When the etch step (*O)3SiF + HF(g) + iPrOH(g) → (*O)2SiF2 + *OH + CH3(CH(CH3)(OH))(g) (HF breaking the Si-O back bond, with iPrOH as the proton's relay) on amorphous SiO2 with a surface OH concentration of 4.1 × 10¹⁴ cm⁻² (reacting Si: initial d(Si-F) = 1.58 Å, d(Si-O) = 1.60, 1.61, 1.63 Å, 1.61 Å bond broken, 1.45 nm² supercell) is calculated with HSE06-D3(BJ)//r²SCAN+rVV10 (remark: not checked against measurements; one patch of a glass that a learned potential made; one site of one small amorphous model; the reference surface relaxed to a lower form; the surface is metastable, as it has a lower form), the combined adsorption energy E_ads of both molecules in the pre-reaction complex (negative if favourable) is -1.23 eV, the ΔE_rxn with reactants and products at infinite separation is -1.35 eV, the reaction energy before product desorption (relative to isolated reactants) is -2.02 eV and the desorption energy E_des of the volatile product is 0.67 eV. We ran HSE06-D3(BJ)//r²SCAN+rVV10 on the etch step (*Si)(*SiH)2Si(OH) + H2O(g) + H2O(g) → (*SiH)2Si(OH)2 + *SiH + H2O(g) (H2O breaking the Si-Si back bond, with a second H2O as the proton's relay) on Si(110), with one H on each top Si atom (1.25 nm² cell) (remark: not checked against measurements) and found that its combined adsorption energy E_ads of both molecules in the pre-reaction complex (negative if favourable) is -0.77 eV, its ΔE_rxn with reactants and products at infinite separation is -0.33 eV, its reaction energy before product desorption (relative to isolated reactants) is -0.76 eV and its desorption energy E_des of the volatile product is 0.43 eV.